DFT results

| compound | space group | case | functional | calculated band gap [eV] |
|---|---|---|---|---|
| NbSiSb | P4/nmm, no. 129 | (100) facet, 9.1 Å thick film | HSE06 | 0.0 |
| Ti5S4 | I4/m, no. 87 | (110) facet, 6.6 Å thick film | MS1 | 0.0 |
| CaRh2Ge2 | I4/mmm, no. 139 | (100) facet, 8.2 Å thick film | LDA | 0.0 |
| Al2PAs | - | (110) film, about 8 Å thick, with N for the outermost As | optB88-vdW | 1.1 |